Simulation summary

hexagonal SiC in P6_3mc, #186, 6H polytype, in shear on (0001) along [1-100], other stresses relaxed
functional: r²SCAN
shear modulus (at small strain): 176 GPa

Al(CH3)3Br* on Al3Ta(110) (Al-terminated) with 8.6 C per nm² pre-adsorbed, 1.4 nm² cell
functional: RPBE//rev-vdW-DF2
remark: the same calculation in rev-vdW-DF2 missed its lab check on clean surfaces; the surface itself rearranges; the layer rearranges into a lower form than its reference; may include a further rebuilding of the surface
formation energy (against Al(s), HBr(g), CH4(g) and H2(g)): -0.29 eV
change in adsorption energy from the clean surface (positive if weaker): -0.89 eV

ZB GaAs, substitutional C on the As site adjacent to substitutional Si on the Ga site (CAs–SiGa), charge 0, atom: Si with 1 C at 1.90 Å and 3 As at 2.45 Å, part of the defect
functional: PBEsol ΔSCF on r2SCAN geometries
remark: such values missed their lab check; one k-point can split like atoms by about 0.3 eV; the frozen core may make Si's shifts 10 to 20% too large; less sure, as charge may have moved towards the hole
core-level Si 2p binding-energy shift (relative to Si on Ga's site at charge +1): -0.18 eV

cubic MgO in Fm-3m, #225, C in an interstitial position (C_i), charge +4, no free-carrier scattering, 1e20 defects/cm³, 300 K, relaxation-time approximation
functional: r2SCAN + T-matrix and Boltzmann transport
remark: this method missed its lab check on dopants that give free carriers; the defect's scattering is probably a little low
phonon frequency (below which 50% of the heat is carried): 5.0 THz
phonon mean free path (below which 50% of the heat is carried): 29 nm

α-cristobalite SiO2(101) with 4.9 OCH3 per nm², C atom (in C6H6N; bonded to H and 2 C; one of 5 alike) of reacted aniline (split into C7H9N (with CH3 from the slab, with no bond to the surface) and H (on O)), coverage 0.61 per nm²
functional: r2SCAN on r2SCAN+rVV10 geometries
remark: other products may be lower
Bader charge of C (ground state): -0.20 e
Bader charge of C (with the core hole, counting its charge): -1.26 e
adsorbate's gain of Bader electrons with the core hole (which overstates the charge transfer): 0.13
range of the initial-state C 1s shifts over the like atoms (highest less lowest): 0.22 eV

monoclinic HfO2 in P2_1/c, #14, substitutional Ti on the Hf site adjacent to N in an interstitial position (Ti_Hf–N_i), net spin 1 μB at charge +2 and 0 μB at charge +1
functional: HISS
remark: a lower electronic state was found; such values missed their lab check
vertical emission energy if radiative (electron capture at charge +2): 1.61 eV
vertical photoionization energy (electron release from charge +1): 6.08 eV

amorphous In-Zn-O with In:Zn = 1:5, Zn atom (bonded to 4 O; 3.41 Å from the defect) at an O vacancy (charge +2; the missing O was bonded to 1 In and 3 Zn; nearest metals Zn at 2.4 Å, Zn at 2.5 Å, Zn at 2.7 Å, Zn at 3.1 Å and In at 3.1 Å)
functional: r²SCAN
remark: not checked against measurements; a learned potential made the glass; includes a lasting rearrangement of the glass; without the cell's charged background, about 0.2 eV higher per unit of positive charge; with the core hole its sign may differ
initial-state Zn 1s binding-energy shift (relative to its element's mean in the defect-free film): 0.10 eV
initial-state Zn 1s binding-energy shift (relative to the same atom without the defect): -0.03 eV

HfSiO4 film on the Si(001) substrate, Si dangling bond (backed by two Si and one O) (charge +1; 1.0 Å into the Si from the interface; nearest its centre are Si at 0.0 Å, O at 1.6 Å and Si at 2.3 Å) in a stack
functional: PBEsol on HSE06 geometries
remark: atoms' shifts narrowly missed their lab check; one small model of the interface
initial-state O 1s binding-energy shift caused by the defect (one atom 3.6 Å from the defect's centre): 0.04 eV
initial-state Si 2p binding-energy shift caused by the defect (one atom 3.7 Å from the defect's centre): 0.32 eV
initial-state Si 2p binding-energy shift caused by the defect (one atom 3.8 Å from the defect's centre): 0.33 eV
initial-state Si 2p binding-energy shift caused by the defect (mean over 2 atoms 3.9 Å from the defect's centre, the lower in value of 2 sorts there): 0.33 eV
initial-state Si 2p binding-energy shift caused by the defect (one atom 3.9 Å from the defect's centre, the higher in value of 2 sorts there): 0.37 eV
initial-state Si 2p binding-energy shift caused by the defect (mean over 2 atoms 4.0 Å from the defect's centre): 0.32 eV

β-Ga2O3 in C2/m, #12, substitutional Pd on the Ga site (PdGa), charge 0, spin 1/2, on the Ga site with 6 O at a mean 2.00 Å, about C1 symmetry, nucleus: O with 2 Ga at 1.84 to 1.95 Å and 1 Pd at 2.02 Å, 2.02 Å from the atom with the most spin
functional: HSE
principal ¹⁷O hyperfine value (smallest in size): -16.8 MHz
principal ¹⁷O hyperfine value (middle in size): -17.1 MHz
principal ¹⁷O hyperfine value (largest in size): -33.2 MHz
core-polarization part of the isotropic ¹⁷O hyperfine coupling: 3.67 MHz

hexagonal MoP in P-6m2, #187, suspended (11-20)-oriented film, 1.13 nm in thickness,, 7 atomic layers, with 5.6 N atoms/nm² adsorbed in an ordered layer on the top face
functional: PBEsol + non-self-consistent spin-orbit coupling on rescaled r2SCAN geometries
remark: functionals differ widely on its moments
density of states at the Fermi level (per atom of the conductor): 0.705 states/(eV atom)

amorphous In-Ga-Zn oxide (In:Ga:Zn = 3:2:1), O atom (bonded to 1 In and 2 Ga at 1.83 to 2.09 Å), defect-free, quenched sample 3
functional: LAK on r2SCAN geometries
remark: such values missed their lab check; a learned potential made the glass
quadrupole coupling C_Q of ¹⁷O: 4.07 MHz

orthorhombic ZnMgO2 in Pmc2_1, #26, substitutional Be on the Mg site (BeMg), an ordered alloy
functional: r2SCAN with HSE06 band edges + a polaron self-interaction correction
remark: such peaks were too low in GaN
emission peak if radiative (electron capture at charge +1): 2.25 eV

bare Al(111), ordered monolayer of the sulfonic acid C6H6O3S (R-SO3H → RSO3* + ½ H2, R = phenyl), 3.63 molecules per nm², 1 per cell
functional: rev-vdW-DF2
remark: this kind of calculation missed its lab check; such changes were mostly too negative; a thicker slab binds a little more weakly
change in work function on coating: -1.50 eV

tetragonal (P42/nmc) phase of Hf0.75Zr0.25O2 doped with Al on 6.25% of cation sites, with 1.56% of the O sites vacant for charge compensation, stress-free, one quasi-random Hf23Zr7Al2O63 cell
functional: GGA-PBEsol
remark: the same calculation in r2SCAN+rVV10 missed its lab check; the tetragonal cell is distorted, and is tetragonal only on average; the cell is held, and may deform if free
mean static permittivity (at fixed strain): 52.5
lowest principal static permittivity (at fixed strain): 22.0
middle principal static permittivity (at fixed strain): 46.7
highest principal static permittivity (at fixed strain): 88.7

amorphous Ga-Zn-O with Ga:Zn = 2:1, O atom (of a hydroxyl; neighbours Ga at 1.92 Å (which has 4 O), Ga at 1.94 Å (5 O); H at 0.990 Å; 0.99 Å from the defect) at interstitial H (charge +1; as a hydroxyl; nearest metals Ga at 2.4 Å, Ga at 2.4 Å, Ga at 2.6 Å, Ga at 2.9 Å and Ga at 2.9 Å)
functional: r²SCAN
remark: not checked against measurements; a learned potential made the glass; includes a lasting rearrangement of the glass; without the cell's charged background, about 0.2 eV higher per unit of positive charge; with the core hole its sign may differ
initial-state O 1s binding-energy shift (relative to its element's mean in the defect-free film): 0.87 eV
initial-state O 1s binding-energy shift (relative to the same atom without the defect): 1.12 eV

reaction Rh(MeCp)(chd)* → Rh(chd)* + (MeCp)* on Rh(111) precovered with 1.3 (MeCp) per nm², 1.57 nm² cell, chd: 1,3-cyclohexadiene
functional: rev-vdW-DF2
remark: this method missed its lab check on clean surfaces' barriers; the saddle is mainly another motion than the bond's breaking
activation barrier from the adsorbed reactant: 0.59 eV

ZrHfO4 in Cmmm, #65, N in an interstitial position (N_i)
functional: HSE
remark: this charge state isn't settled
distance from the N atom to its nearest neighbour, Zr (charge -5): 2.12 Å

a-SiCN:H (21 at.% H, Si46N32C26H28), reaction Si-C + H2 → Si-H + H-C of one molecule with one Si-C bond, at one 1.96 Å bond picked as typical, with the attacked Si bonded to 3 N and 1 C, and the leaving C to 4 Si at angles of 111°, 122° and 127° to the bond
functional: r2SCAN+rVV10
remark: barely checked against measurements; the glass is a bond-switching model; other bonds change too; this glass's gap and easiest reactions may be those of defects; probably about 0.2 eV too low, to judge by coupled cluster on molecules
transition-state energy (relative to the free gas and the empty glass): 2.49 eV
activation barrier (from the molecule's lowest state beside the bond): 2.39 eV

cubic Pt in Fm-3m, #225, Co solute atom at the (111) surface, unreconstructed, with the B step (close-packed, with a triangular microfacet), on the vicinal (332) surface with terraces 12.8 Å wide, one Co per 8.3 Å of step, with Co in place of a top-layer Pt atom at the step's foot
functional: GGA-PBEsol
magnetic moment of Co: 2.1 μB

gaseous BCl2(hmds), name: (bis(trimethylsilyl)amino)dichloroborane
functional: ωB97M-V//ωB97X-D3(BJ)
remark: the ion is at best metastable
B 2p share of the extra electron's orbital in the relaxed anion: 46 %
Cl 3p share of the extra electron's orbital in the relaxed anion: 17 %
B 2s share of the extra electron's orbital in the relaxed anion: 12 %
Si 3p share of the extra electron's orbital in the relaxed anion: 4 %
share of the extra electron's orbital in the relaxed anion that lies outside the free atoms' occupied shells: 10 %
root-mean-square radius of the extra electron's orbital in the relaxed anion: 1.9 Å

2-atom antimony cluster on the bare (110) surface of rutile TiO2, lowest form found, unreacted with the surface
functional: rev-vdW-DF2
remark: the same calculation in r2SCAN+rVV10 missed its lab check; depends on the slab's thickness
binding energy per atom against isolated adatoms (positive if bound): 0.55 eV
energy to detach one atom as an isolated adatom: 1.11 eV
binding energy per atom against free atoms (positive if bound): 2.13 eV

cubic Sc2O3, substitutional Zr on the Sc site (ZrSc), on the Sc site with 6 O neighbours at a mean 2.12 Å, net spin 0 μB at charge +1 and 1 μB at charge 0
functional: HSE
remark: one charge is never the lowest (negative U)
transition level above valence band (+1/0): 5.24 eV
transition level below conduction band (+1/0): 0.47 eV

bare β-phase Si3N4 (0001) surface, reaction SiCl3* → SiCl2* + Cl* (further dissociation; following Si2Cl6 → SiCl3* + SiCl3*; the grafted Si is bonded to one N of the surface; SiCl3 = trichlorosilyl), 1.50 nm² cell
functional: RPBE//r2SCAN+rVV10
remark: not checked against measurements; the starting surface has a lower form
activation barrier: 0.57 eV

gaseous AsS2, name: arsenic disulfide
functional: binary-encounter-Bethe (BEB) theory on G0W0 levels//ωB97X-D3(BJ)
remark: not checked against measurements
electron-impact ionization rate coefficient (Maxwellian electrons, kT = 2 eV): 5.4e-16 m³/s
electron-impact ionization rate coefficient (Maxwellian electrons, kT = 3 eV): 4e-15 m³/s
electron-impact ionization rate coefficient (Maxwellian electrons, kT = 5 eV): 2.3e-14 m³/s
electron-impact ionization rate coefficient (Maxwellian electrons, kT = 10 eV): 1e-13 m³/s

O vacancy with 2 N in place of 2 O beside it near the interface of orthorhombic HfO2(100) on amorphous SiO2, 0.3 Å into the orthorhombic HfO2 from interface 1
functional: HISS
remark: one site in one model; includes a wider rearrangement of the stack; the same calculation in HSE06 missed its lab check
transition level above valence band of orthorhombic HfO2 (+4/+3): 1.00 eV

amorphous In-Ga-Zn-O (In:Ga:Zn = 2:1:1), In atom (with a share of the trapped electrons; neighbours O at 2.12, 2.14, 2.16 and 2.45 Å; nearest metal Zn at 2.75 Å; 3.15 Å from the defect) at interstitial H (charge -1; as a hydroxyl; nearest metals Zn at 2.4 Å, Zn at 2.4 Å, Ga at 2.8 Å, In at 2.9 Å and Ga at 3.0 Å)
functional: r²SCAN
remark: not checked against measurements; a learned potential made the glass; it may ionize in a larger cell; metals trap two of the electrons, and in HSE06 such forms are almost never as stable as charge +1; without the cell's charged background, about 0.2 eV higher per unit of positive charge; with the core hole its sign may differ
initial-state In 1s binding-energy shift (relative to its element's mean in the defect-free film): 0.29 eV
initial-state In 1s binding-energy shift (relative to the same atom without the defect): 0.32 eV

otherwise clean InN(11-20), reaction CH3* + H* → CH4(g) (recombinative desorption) at two bonded surface atoms (In-CH3 and N-H), 1.40 nm² cell
functional: rev-vdW-DF2//r2SCAN+rVV10
remark: r2SCAN+rVV10 missed its lab check on barriers; a higher saddle may lie on the way; the saddle covers only a later part of the step; the saddle covers only part of the step; the surface rearranged as it relaxed
reverse barrier (from the adsorbed products): 0.88 eV

amorphous In-Zn-O with In:Zn = 1:3, hydroxyl's O at interstitial H (charge +1)
functional: LAK on r2SCAN geometries
remark: such values missed their lab check; a learned potential made the glass; some sites include a lasting rearrangement of the glass
size of the quadrupole coupling C_Q of ¹⁷O (mean over the 8 sites where it's bonded to 1 In and 2 Zn): 5.39 MHz
size of the quadrupole coupling C_Q of ¹⁷O (mean over the 12 sites where it's bonded to 3 Zn): 4.94 MHz

α-Al2O3 in R-3c, F on O's site next to F on O's site, charge -1, spin 1/2, about C1 symmetry, nucleus: O with 3 Al at 1.82 to 1.89 Å, 2.45 Å from the atom with the most spin
functional: r2SCAN on HSE06 geometries
remark: this charge is never the stable one; in a test radical the isotropic part was over 25% off the all-electron value
isotropic ¹⁷O hyperfine coupling a: -81.4 MHz
axial ¹⁷O hyperfine coupling b (A∥ = a + 2b): -6.29 MHz

gaseous MnBr3, name: manganese tribromide
functional: binary-encounter-Bethe (BEB) theory on G0W0 levels//ωB97X-D3(BJ)
remark: not checked against measurements
peak total electron-impact ionization cross section: 15.9 Å²
electron energy at the peak of the ionization cross section: 66 eV

Ge3≡Ge• dangling bond near the GeO2/Ge(110) interface, 0.9 Å into the Ge from interface 1
functional: r²SCAN
remark: one site in one model; shallow levels aren't counted
stable charge across the gap of Ge: -1 e

the reaction SiH3Cl* → SiH2Cl* + H* on Si-terminated tetragonal MoSi2(112) precovered with 2.4 (CH3)3CN per nm², 1.65 nm² cell
functional: optB88-vdW//rev-vdW-DF2
remark: the same calculation in rev-vdW-DF2 missed its lab check on clean surfaces' barriers; the clean surface's cell may differ in width; it binds differently on the clean surface
energy of the transition state less that on the clean surface, both relative to the gas: 0.18 eV